DFT results

When one impact of a neutral 5 eV H atom on TiN(100) surface without adsorbates (incident along the normal, aimed at a point 0.1 Å from the highest Ti atom, on a line that passes 0.10 Å from Ti 0.2 Å below the top and 0.10 Å from N 2.2 Å below the top, slab at 0 K, at the moment of the greatest force on the projectile) is calculated with r²SCAN molecular dynamics (remark: one trajectory, not a mean; leaves out the loss to the electrons, which may be larger), the force on the projectile is 29.1 eV/Å, the distance from the projectile to the nearest Ti atom is 1.03 Å, the depth of the projectile (below the host's highest atom, negative above it) is -0.86 Å and the kinetic energy of the projectile is 0.11 eV.
We ran rev-vdW-DF2 on Co diffusion in the Cu bulk (remark: the same calculation in r2SCAN missed its lab check) and found that its activation energy including any defect formation is 2.10 eV.
When an H atom (of a hydroxyl; nearest O at 0.991 and 1.68 Å; its O has Ga at 2.02 Å (which has 5 O), Ga at 2.15 Å (5 O), In at 2.32 Å (6 O)) at interstitial H (charge +1; as a hydroxyl; nearest metals Ga at 2.5 Å, Ga at 2.6 Å, In at 2.8 Å, Ga at 2.8 Å and Ga at 2.8 Å) in amorphous indium gallium oxide with an atomic In:Ga ratio of 1:5 is calculated with LAK on r²SCAN geometries (remark: such values missed their lab check, which had only other elements; a learned potential made the glass; includes a lasting rearrangement of the glass), the quadrupole coupling C_Q of ²H is 0.213 MHz and the field-gradient asymmetry η is 0.05.
We ran PBE0-D3(BJ)/SMD//B3LYP-D4 with no outer waters and a literature proton hydration energy on the reaction of [Ce(SO₄)(H₂O)₇]²⁺ with H₂O in water to give [Ce(SO₄)(OH)(H₂O)₇]⁺ and H⁺ (ligand, in any protonation state: sulfate) (remark: the same calculation in ωB97M-V/SMD missed its lab check; the method's mean absolute error on like measurements is 4.1 log units) and found that its pKa at 25 °C is -1.3.
We ran hybrid DFT (HSE06) on substitutional Be neighboring substitutional N in diamond (carbon) (charge +1, spin 1, about C3v symmetry, nucleus: C with 4 C at 1.49 to 1.55 Å, 1.49 Å from the atom with the most spin, mean of 3 alike) and found that its isotropic ¹³C hyperfine coupling a is -5.25 MHz, its axial ¹³C hyperfine coupling b (A∥ = a + 2b) is 1.08 MHz, its net spin on the atom (in its Voronoi cell) is 0.006 electrons, its net s spin on the atom (in its PAW sphere) is -0.001 electrons and its net p spin on the atom (in its PAW sphere) is 0.002 electrons.
We ran HSE06 ΔSCF on r²SCAN geometries on substitutional Ti on the Zr site neighboring a vacant O site in monoclinic zirconium oxide (charge +2, on the O site with 3 Zr at 2.05 to 2.16 Å, atom: Ti with 6 O at 1.89 to 2.27 Å, part of the defect) (remark: such values missed their lab check, which had only other elements) and found that its core-level Ti 2p binding-energy shift (relative to Ti on Zr's site at charge 0) is 0.33 eV.
We ran rev-vdW-DF2 on atomic I adsorbed on Si-terminated C54-TiSi2(111) precovered with 10.3 Cl per nm² (lateral cell area: 1.36 nm²) (remark: the surface itself rearranges; the layer rearranges into a higher form than its reference, and a lower one may exist; an adsorbed state may be short-lived; the layer has a lower arrangement that the search missed; may include a further rebuilding of the surface) and found that its net Bader charge on the adsorbate is -0.35 e, its work function change on adsorption is 0.02 eV and its highest harmonic wavenumber of the adsorbate is 135 cm-1.
We ran HSE06 on r²SCAN geometries on an O atom (neighbours Ga at 1.80 Å (which has 3 O), Ga at 1.85 Å (4 O), In at 2.25 Å (5 O); 5.47 Å from the defect) at an O vacancy holding one H (charge 0; as H on metal; the missing O was bonded to 2 In and 2 Ga; nearest metals Ga at 1.7 Å, Ga at 2.3 Å, In at 2.4 Å, In at 2.6 Å and Ga at 3.6 Å) in amorphous indium gallium oxide with an atomic In:Ga ratio of 1:2 (remark: not checked against measurements; a learned potential made the glass; it may ionize in a larger cell; this form is never the stable one in HSE06) and found that its isotropic ¹⁷O hyperfine coupling is -141 MHz, its principal ¹⁷O hyperfine value (smallest in size) is -122 MHz, its principal ¹⁷O hyperfine value (middle in size) is -124 MHz and its principal ¹⁷O hyperfine value (largest in size) is -177 MHz.
When the reaction Hf(NH2)I4* → HfI4* + NH2* on Hf/N-terminated HfN(100) is calculated with r²SCAN+rVV10//rev-vdW-DF2 (remark: this method puts whole depositions too far uphill), the reaction energy (each species adsorbed separately) is -0.12 eV.
We ran rev-vdW-DF2//r²SCAN+rVV10 on the etch step *TiCl + HF(g) → *TiCl-F + H (on 1 O) (HF splitting its H-F bond) on chlorinated rutile TiO2(110), with 2.6 terminal Cl and 2.6 bridging Cl per nm² (1.15 nm² cell) (remark: not checked against measurements; includes the strain of a crowded layer; sensitive to the slab's thickness) and found that its adsorption energy before reaction (negative if bound) is -0.80 eV.
We ran hybrid DFT (HSE06) on substitutional Nb on the In site in Al₃InP₄ [P-43m] (ordered compound, μi set to the pure elements) (remark: a hybrid suits this metal reservoir poorly; not checked against measurements) and found that its formation energy with Fermi level in mid gap is 1.17 eV, its most stable charge with Fermi level in mid gap is 0.00 e, its formation energy with Fermi level at valence band top (charge +2) is -0.06 eV, its formation energy with Fermi level at valence band top (charge +1) is 0.24 eV, its formation energy with Fermi level at valence band top (charge 0) is 1.17 eV and its formation energy with Fermi level at valence band top (charge -1) is 3.56 eV.
When the gas-phase dissociation PdMe2(PMe3)⁻ → PdMe(PMe3) + CH3⁻ is calculated with ωB97M-V//ωB97X-D3(BJ) (remark: not checked against measurements), the dissociation energy at 0 K is 2.17 eV.
When an O atom (bonded to 3 Ga at 1.86 to 2.10 Å) in In-Ga-Zn oxide (amorphous, 2:3:1 metal atomic ratio) (pristine, quenched model 4) is calculated with LAK on r²SCAN geometries (remark: such values missed their lab check; a learned potential made the glass; the sign means little, as η is near 1), the quadrupole coupling C_Q of ¹⁷O is 3.62 MHz.
We ran LAK on r²SCAN geometries on an O atom (bonded to 3 In and 1 Zn; 3.16 Å from the defect) at an O vacancy with one H 4.2 Å away (charge -1; as H on metal; the missing O was bonded to 4 Zn; the metals nearest to the vacant site are Zn at 1.5 Å, Zn at 1.7 Å, In at 2.1 Å, Zn at 2.7 Å and Zn at 3.3 Å) in In-Ga-Zn oxide (amorphous, 1:1:4 metal atomic ratio) (remark: such values missed their lab check; a learned potential made the glass; it may ionize in a larger cell; metals trap two of the electrons, and in HSE06 such forms are almost never as stable as charge +1) and found that its quadrupole coupling C_Q of ¹⁷O is 2.29 MHz.
When Pt₂Si (diplatinum silicide) [I4/mmm] ((011)[100] shear loading, all other σij = 0) is calculated with DFT (r2SCAN), the lowest phonon frequency (over a small supercell's wavevectors without the translations, negative if imaginary, at 8.3% shear strain) is 1.82 THz.
We ran HISS on an O vacancy with added S near the interface of amorphous Al2O3 on amorphous InGa3Zn2O8 (0.7 Å into the amorphous Al2O3 from interface 1) (remark: one site in one model; a metastable level in HSE06; the passivant doesn't stay bonded at the defect; includes a wider rearrangement of the stack; an unsure charge correction; its depth differs with its charge; the same calculation in HSE06 missed its lab check) and found that its transition level above valence band of amorphous InGa3Zn2O8 (+6/+5) is 3.46 eV and its transition level above valence band of amorphous InGa3Zn2O8 (+5/+4) is 1.80 eV.